rhombohedral perovskite praseodymium aluminate, ion: O, by: vacancy, directions: 3 by r²SCAN (on a learned potential's structures, which DFT didn't relax again where its forces were small, with any size correction from that potential's own relaxations) => 3D O vacancy migration barrier 0.74 eV